{"compound": "tetragonal Y2ScGe2(100) surface", "space_group": "P4/mbm", "system": "3.6 Å film", "method": "HISS", "computed band gap [eV]": 0.00}
{"compound": "monoclinic AlBN2(010) surface", "space_group": "Pc", "system": "5.6 Å film", "method": "r2SCAN", "computed band gap [eV]": 3.09}
{"compound": "Ir2PtNiSi4", "space_group": "Amm2", "method": "N12", "computed band gap [eV]": 0.00}
{"compound": "monoclinic VPt3S3Se5", "space_group": "Cm", "system": "two-dimensional crystal, 2 layers", "method": "HSE06+D3(BJ)", "computed band gap [eV]": 0.56}
{"compound": "NiAs-type NbS", "space_group": "P63/mmc", "system": "(10-10) surface, 8.5 Å film", "method": "HSE12s", "computed band gap [eV]": 0.00}
{"compound": "half-Heusler TiNiSb(110) surface", "system": "8.3 Å film", "method": "HISS", "computed band gap [eV]": 0.00}
{"compound": "monoclinic Sc2Hf2N3", "space_group": "C2/m", "method": "HSE06", "computed band gap [eV]": 0.00}
{"compound": "Sc4SbBi3", "space_group": "P2/c", "system": "(010) surface, 8.3 Å film", "method": "HSE06", "computed band gap [eV]": 0.00}